Calculated properties

* triclinic KAlSeS (P1): PET-OMAD-S (machine-learned potential) average volume per atom 27.6 Å³/atom